Computed values

| Crystal | Symmetry | Case | Functional | Remark | Result |
|---|---|---|---|---|---|
| Hf-Cu-Sn compound Hf$_5$CuSn$_3$ | P6$_3$/mcm | - | r²SCAN | - | net magnetic moment 0.00 μB/atom |
| AlRuO$_3$ (aluminum ruthenium oxide) | R32 | - | r²SCAN | - | shear modulus 139 GPa; Young's modulus 354 GPa |
| Ni$_2$O$_3$ (nickel oxide) | R$\bar{3}$ | - | r2SCAN+U | - | volume 9.1 Å³/atom |
| ordered Cu$_3$Ta$_{0.2}$Nb$_{0.8}$S$_4$ | P$\bar{4}$2m | - | HSE | - | calculated band gap 2.63 eV |
| ZnBeS2 | Cm | - | r²SCAN | - | density 3.41 g/cm³; cohesive energy 3.87 eV/atom |
| SrIrO$_4$ (strontium iridium oxide) | I4$_1$/a | - | r²SCAN | - | density 6.38 g/cm³; cohesive energy 4.85 eV/atom |
| Ga5O6N | C2/m | - | r2SCAN+rVV10 | - | volume 10.7 Å³/atom |
| Mg6VMn3Fe5H30 | P1 | - | r²SCAN | - | net magnetic moment 0.00 μB/atom |
| Li-Ni-Zn compound Li$_3$Ni$_2$Zn$_8$ | I$\bar{4}$3m | - | r²SCAN | - | density 6.39 g/cm³; energy above competing phases 21 meV/atom; cohesive energy 2.18 eV/atom; states at Fermi level 0.43 per eV per atom |
| CsScHf$_3$Te$_2$S$_6$ | P$\bar{3}$m1 | - | r2SCAN+rVV10 | - | density 4.82 g/cm³; energy above competing phases 1 meV/atom; cohesive energy 5.44 eV/atom |
| KSn2Sb2 | C2/m | - | r2SCAN+rVV10 | - | density 5.19 g/cm³; energy above competing phases 18 meV/atom; cohesive energy 2.95 eV/atom; states at Fermi level 0.23 per eV per atom |
| YCuO$_2$ (yttrium copper oxide) | C2/m | - | r2SCAN+U | - | volume 16.4 Å³/atom |
| CuScI$_4$ (copper scandium iodide) | C2/m | (2 0 1) facet | r2SCAN+D4 | - | surface energy 0.14 J/m2 |
| GaTaF6 | Ia-3 | - | r²SCAN | - | net magnetic moment 0.00 μB/atom |
| pyrochlore Mn$_2$In$_2$O$_7$ | - | - | r²SCAN | - | net magnetic moment 0.55 μB/atom |
| CaCeHfPN$_5$ | Fmmm | - | r²SCAN | - | bulk modulus 186 GPa |
| CsPaO$_3$ (cesium protactinium oxide) | P6$_3$/mmc | - | r²SCAN | - | density 7.23 g/cm³; energy above competing phases 22 meV/atom; cohesive energy 6.40 eV/atom |
| Mo2Tc2C3 | P-6m2 | (10-11) surface | r²SCAN | - | surface energy 3.31 J/m2 |
| Ca$_2$NiAlO$_5$ (calcium nickel aluminum oxide) | Ima2 | - | r²SCAN | - | density 3.96 g/cm³; energy above competing phases 17 meV/atom; cohesive energy 5.63 eV/atom; states at Fermi level 0.08 per eV per atom |
| Fe-Sn compound Fe$_3$Sn | Pm$\bar{3}$m | H$_{\mathrm{i}}$ center | r²SCAN | in a cell of 8 atoms | binding energy of one added H atom 0.03 eV; volume that one added H atom takes up 1.2 Å³ |
| RuSbS | Pbca | - | r2SCAN+rVV10 | - | formation energy -0.55 eV/atom |
| KSr$_2$CuO$_3$ (potassium strontium copper oxide) | Pmma | - | r²SCAN | - | mean surface energy of the equilibrium shape 0.51 J/m²; share of the equilibrium shape on its main form of face 72 %; flatness of the equilibrium shape 1.01; elongation of the equilibrium shape 1.3; sphericity of the equilibrium shape 0.80; formation energy of a 5 nm particle -2.056 eV per atom |
| Ti$_7$CdC$_6$H$_2$ | R$\bar{3}$m | - | DFT-LDA | - | calculated band gap 0.00 eV |
| Tm$_3$Ni$_6$Ge$_2$ (thulium nickel germanide) | Im$\bar{3}$m | C$_{\mathrm{i}}$ center | r²SCAN | 4f moments left out | binding energy of one added C atom 0.51 eV; volume that one added C atom takes up -0.5 Å³; change of the cell's net moment with one C atom added 0.00 μB |
| TlIn$_2$F$_7$ (thallium indium fluoride) | Imm2 | (0 0 1) facet | r2SCAN+rVV10 | - | surface energy 0.51 J/m2 |
| BaSr2Be2O3TeSe | R3 | - | HSE | - | volume 22.5 Å³/atom |
| ScFe6Sn6 | P6/mmm | - | r²SCAN | - | density 8.16 g/cm³; energy above competing phases 51 meV/atom; cohesive energy 4.03 eV/atom; states at Fermi level 0.45 per eV per atom |
| BaAg$_2$SiO$_4$ | I222 | - | r2SCANh | - | net magnetic moment 0.00 μB/atom |
| LaPd$_5$Te$_2$ (lanthanum palladium telluride) | I4/mmm | - | r²SCAN | - | net magnetic moment 0.00 μB/atom |
| Cu3As | Pm-3m | - | r2SCAN, harmonic | - | lowest optical phonon at Γ (negative if imaginary) by r2SCAN 116 cm⁻¹; highest phonon at Γ without the LO shift by r2SCAN 196 cm⁻¹; lowest phonon among the waves that double the cell (negative if imaginary) by r2SCAN 78 cm⁻¹; most imaginary phonon (negative, or 0 if there is none) by r2SCAN 0 cm⁻¹; top of the phonon spectrum by r2SCAN 213 cm⁻¹; mean phonon frequency by r2SCAN 131 cm⁻¹ |
| Ta$_2$Te$_2$O$_{11}$ | Imm2 | - | r²SCAN | - | shear modulus 55 GPa; Young's modulus 141 GPa |
| LiCuSiS$_3$ | P2$_1$ | - | HSE | - | calculated band gap 3.09 eV |